Calculated properties

RbInI₂ (C2/c)
functional: BLYP
remark: doubtful: it includes the strain energy of another functional's geometry
E_form: -1.14 eV per atom

Ta₂Ti₂CN₃ (P3m1)
functional: r2SCAN
E_form: -1.19 eV per atom